We ran r²SCAN+rVV10 shifted to the HSE06 gap on Zr2SeS3 (C2/m, #12) and found that its refractive index at long wavelengths is 2.92, its electronic permittivity is 8.56, its refractive index at 589 nm is 3.84, its birefringence at long wavelengths is 0.496, its birefringence at 589 nm is 1.238 and its onset of direct absorption at 1 per μm is 2.07 eV.
We ran r²SCAN+rVV10 shifted to the HSE06 gap on AgSbSeS (R3m) and found that its refractive index at long wavelengths is 3.13, its electronic permittivity is 9.81, its refractive index at 589 nm is 4.77, its birefringence at long wavelengths is 0.446, its birefringence at 589 nm is 1.769 and its onset of direct absorption at 1 per μm is 1.93 eV.
When Sc2I3Br (C2/m, #12) is calculated with r²SCAN+rVV10 shifted to the HSE06 gap, the refractive index at long wavelengths is 3.36, the electronic permittivity is 11.3, the refractive index at 589 nm is 2.24, the birefringence at long wavelengths is 2.142, the birefringence at 589 nm is 0.995 and the onset of direct absorption at 1 per μm is 0.58 eV.
When LaAcH6 (R-3m) is calculated with r²SCAN shifted to the HSE06 gap, the refractive index at long wavelengths is 2.75, the electronic permittivity is 7.56, the refractive index at 589 nm is 3.06, the birefringence at long wavelengths is 0.000, the birefringence at 589 nm is 0.031 and the onset of direct absorption at 1 per μm is 1.30 eV.
When sodium yttrium manganese sulfide (Na3Y3MnS8) (R-3m, #166) is calculated with r²SCAN shifted to the HSE06 gap, the refractive index at long wavelengths is 2.44, the electronic permittivity is 5.94, the refractive index at 589 nm is 2.54, the birefringence at long wavelengths is 0.228, the birefringence at 589 nm is 0.387 and the onset of direct absorption at 1 per μm is 1.62 eV.
We ran r²SCAN+rVV10 shifted to the HSE06 gap on C8H8BrNO (P-1, #2) and found that its refractive index at long wavelengths is 1.81, its electronic permittivity is 3.28, its refractive index at 589 nm is 1.87, its birefringence at long wavelengths is 0.495, its birefringence at 589 nm is 0.585 and its Abbe number is 17.
We ran r²SCAN shifted to the HSE06 gap on SrSc2Si3O10 (P21/m, #11) and found that its refractive index at long wavelengths is 1.73, its electronic permittivity is 2.98, its refractive index at 589 nm is 1.75, its birefringence at long wavelengths is 0.038, its birefringence at 589 nm is 0.041 and its Abbe number is 59.
We ran r²SCAN+rVV10 shifted to the HSE06 gap on CsPuHBr6 (P1, #1) and found that its refractive index at long wavelengths is 1.86, its electronic permittivity is 3.46, its refractive index at 589 nm is 2.11, its birefringence at long wavelengths is 0.143, its birefringence at 589 nm is 0.348 and its onset of direct absorption at 1 per μm is 2.10 eV.
We ran r²SCAN+U shifted to the HSE06 gap on Ca2FeAl2Si3O13 (P21/m, #11) and found that its refractive index at long wavelengths is 1.80, its electronic permittivity is 3.23, its refractive index at 589 nm is 1.89, its birefringence at long wavelengths is 0.067, its birefringence at 589 nm is 0.150 and its onset of direct absorption at 1 per μm is 1.94 eV.
When BaTi(PO4)2 (P-3m1, #164) is calculated with r²SCAN shifted to the HSE06 gap, the refractive index at long wavelengths is 1.79, the electronic permittivity is 3.20, the refractive index at 589 nm is 1.83, the birefringence at long wavelengths is 0.006, the birefringence at 589 nm is 0.002 and the Abbe number is 24.
When Se2O3F2 (P-1, #2) is calculated with r²SCAN+rVV10 shifted to the HSE06 gap, the refractive index at long wavelengths is 1.85, the electronic permittivity is 3.43, the refractive index at 589 nm is 1.89, the birefringence at long wavelengths is 0.129, the birefringence at 589 nm is 0.140 and the Abbe number is 30.
When C10H16O5 (P1, #1) is calculated with r²SCAN+rVV10 shifted to the HSE06 gap, the refractive index at long wavelengths is 1.57, the electronic permittivity is 2.46, the refractive index at 589 nm is 1.58, the birefringence at long wavelengths is 0.038, the birefringence at 589 nm is 0.039 and the Abbe number is 77.
We ran r²SCAN+rVV10 shifted to the HSE06 gap on KNbOI4 (C2) and found that its refractive index at long wavelengths is 2.44, its electronic permittivity is 5.97, its refractive index at 589 nm is 2.94, its birefringence at long wavelengths is 0.487, its birefringence at 589 nm is 1.185 and its onset of direct absorption at 1 per μm is 1.80 eV.
We ran r²SCAN shifted to the HSE06 gap on lanthanum copper magnesium sulfide (LaCuMg2S4) (Cmcm, #63) and found that its refractive index at long wavelengths is 2.50, its electronic permittivity is 6.26, its refractive index at 589 nm is 2.67, its birefringence at long wavelengths is 0.121, its birefringence at 589 nm is 0.167 and its onset of direct absorption at 1 per μm is 2.63 eV.
When strontium titanium oxide (SrTi4O8) (P-1, #2) is calculated with r²SCAN+U shifted to the HSE06 gap, the refractive index at long wavelengths is 2.05, the electronic permittivity is 4.19, the refractive index at 589 nm is 2.13, the birefringence at long wavelengths is 0.395, the birefringence at 589 nm is 0.652 and the onset of direct absorption at 1 per μm is 1.72 eV.
We ran r²SCAN shifted to the HSE06 gap + SOC on zinc indium telluride (Zn3In2Te6) (R3, #146) and found that its refractive index at long wavelengths is 2.88, its electronic permittivity is 8.30, its refractive index at 589 nm is 3.32, its birefringence at long wavelengths is 0.018, its birefringence at 589 nm is 0.075 and its onset of direct absorption at 1 per μm is 1.43 eV.
When AgTeF5 (Pnma) is calculated with r²SCAN+rVV10 shifted to the HSE06 gap, the refractive index at long wavelengths is 1.67, the electronic permittivity is 2.77, the refractive index at 589 nm is 1.68, the birefringence at long wavelengths is 0.055, the birefringence at 589 nm is 0.059 and the Abbe number is 50.
We ran r²SCAN+rVV10 shifted to the HSE06 gap on AgBSe2 (P21) and found that its refractive index at long wavelengths is 2.63, its electronic permittivity is 6.94, its refractive index at 589 nm is 2.94, its birefringence at long wavelengths is 0.359, its birefringence at 589 nm is 0.544 and its onset of direct absorption at 1 per μm is 2.18 eV.
We ran r²SCAN shifted to the HSE06 gap on Li2Cu3SbO8 (R-3, #148) and found that its refractive index at long wavelengths is 2.42, its electronic permittivity is 5.85, its refractive index at 589 nm is 2.83, its birefringence at long wavelengths is 0.112, its birefringence at 589 nm is 0.246 and its onset of direct absorption at 1 per μm is 2.24 eV.
We ran r²SCAN+rVV10 shifted to the HSE06 gap on Cs2Sr2AsP (P4mm, #99) and found that its refractive index at long wavelengths is 2.39, its electronic permittivity is 5.69, its refractive index at 589 nm is 2.81, its birefringence at long wavelengths is 0.024, its birefringence at 589 nm is 0.020 and its onset of direct absorption at 1 per μm is 2.12 eV.
When BaIrSbO6 (P312, #149) is calculated with r²SCAN shifted to the HSE06 gap, the refractive index at long wavelengths is 2.23, the electronic permittivity is 4.96, the refractive index at 589 nm is 1.72, the birefringence at long wavelengths is 0.300, the birefringence at 589 nm is 0.733 and the onset of direct absorption at 1 per μm is 1.77 eV.
When C12H12CoN8O2 (P21/c, #14) is calculated with r²SCAN+rVV10 shifted to the HSE06 gap, the refractive index at long wavelengths is 1.82, the electronic permittivity is 3.30, the refractive index at 589 nm is 1.86, the birefringence at long wavelengths is 0.425, the birefringence at 589 nm is 0.462 and the Abbe number is 26.
We ran r²SCAN+U shifted to the HSE06 gap on nickel phosphate (P-1, #2) and found that its refractive index at long wavelengths is 1.76, its electronic permittivity is 3.11, its refractive index at 589 nm is 1.79, its birefringence at long wavelengths is 0.043, its birefringence at 589 nm is 0.046 and its Abbe number is 43.
When C11H8IN3O (P-1) is calculated with r²SCAN+rVV10 shifted to the HSE06 gap, the refractive index at long wavelengths is 1.92, the electronic permittivity is 3.67, the refractive index at 589 nm is 2.00, the birefringence at long wavelengths is 0.600, the birefringence at 589 nm is 0.731 and the Abbe number is 11.